Simulation summary

| crystal | symmetry | functional | result |
|---|---|---|---|
| Ca4Au9Al13 | #187 | r²SCAN | partial DOS of Ca 3d states at E_F per eV and Ca atom 0.36; partial DOS of Au 5d states at E_F per eV and Au atom 0.079; partial DOS of Al 3p states at E_F per eV and Al atom 0.36 |
| IrHgIn3 | #221 | r²SCAN | interband contribution to ε_2 at 3 eV 18; interband contribution to ε_2 at 5 eV 6.7 |
| LiC5H3O4N2·H2O | #1 | r²SCAN+rVV10 | average net Bader charge per Li atom 0.90 e; average net Bader charge per C atom 1.15 e; average net Bader charge per O atom -1.29 e; average net Bader charge per N atom -1.34 e; average net Bader charge per H atom 0.49 e |
| Y2GaSn | #38 | r²SCAN | mean Bader atomic volume of yttrium 18.2 Å³; mean Bader atomic volume of gallium 30.4 Å³; mean Bader atomic volume of tin 36.1 Å³ |
| Nb4CoRh5 | P-1 | r²SCAN | calculated electronic band gap 0.00 eV |
| LaPtIn6 | #123 | r²SCAN | occupation n_5d per La atom 1.9; occupied La 5d band centre relative to E_F -2.20 eV; occupation n_4f per La atom 0.2; occupied La 4f band centre relative to E_F -1.01 eV; occupation n_5d per Pt atom 9.0; occupied Pt 5d band centre relative to E_F -3.68 eV |
| LaGaAl2 | #63 | r²SCAN | magnitude of C_Q(Ga) 6.02 MHz; highest zero-field quadrupole resonance frequency of the Ga nuclei 3.02 MHz; principal component of the electric field gradient at the aluminum site -0.39 ×10²¹ V/m²; η_Q(Al) 0.02; magnitude of C_Q(Al) 1.37 MHz; highest zero-field quadrupole resonance frequency of the Al nuclei 0.410 MHz |
| C8H8Cl2CuNO2 | #2 | r²SCAN+rVV10 | m_e* 3.90 m_0 |
| CeUBr2Cl4 | #6 | r²SCAN+U | occupation n_4p per Br atom 5.3; Br 4p-band center vs. VBM (occupied states) -3.18 eV; occupation n_3p per Cl atom 5.4; Cl 3p-band center vs. VBM (occupied states) -4.01 eV |
| Sr2Cu5Ge3 | #72 | r²SCAN | interband contribution to ε_2 at 0.5 eV 101; interband contribution to ε_2 at 0.75 eV 55; interband contribution to ε_2 at 1 eV 37; interband contribution to ε_2 at 1.25 eV 24; interband contribution to ε_2 at 1.5 eV 19; interband contribution to ε_2 at 2 eV 12 |
| Nb3Ru4In | #166 | r²SCAN | volume dependence of the magnetic moment, ∂ln m/∂ln V 10.5; bulk modulus of elasticity 213 GPa |
| ScPd4Au4 | #139 | r²SCAN | worst-axis resistivity scaling figure of merit ρ_0 × λ 15.9 ×10⁻¹⁶ Ω m² |